Simulation summary

Q: What does DFT (PBEsol) give for the band of the symmetric Ir-N stretch of N bonded to two C and two Ir (mixed with the skeletal bend at Si bonded to three C and Ir; one mode per cell) at the reacting site before the step SiMe3* → SiMe2* + Me* (earlier: SiMe3(NMe2) dissociates at its bond to NMe2) on clean Ir(111) (slab model with a cell area of 1.0 nm²) (remark: not checked against measurements)?
A: The IR intensity per cell from the dynamic dipole normal to the surface is 1.0 km/mol.

Q: What does DD-PBE0 on HSE06 geometries give for C on Al's site next to Ga on Al's site in alpha-Al2O3 (space group R-3c) (charge +2, spin 1/2, about C1 symmetry, nucleus: Al with 6 O at 1.83 to 1.97 Å, 1.86 Å from the atom with the most spin)?
A: The ²⁷Al nuclear quadrupole coupling constant (NQCC) is -2.17 MHz and the net spin within the atom's Voronoi cell is -0.009 electrons.